r²SCAN predicts that P solute atom in the Σ7 (321)/[1̄11] symmetric tilt GB in face-centred cubic Rh (one solute atom per 0.81 nm²) (remark: only its sign was checked against measurements; the host has moments that may be an artifact) has a Rice-Wang strengthening energy per solute atom (positive = strengthening, negative = embrittling), solute in its most stable site on either fracture surface of -0.87 eV and an areal change in separation energy caused by the solute, for the most favorable site on either fracture surface of -0.17 J m-2.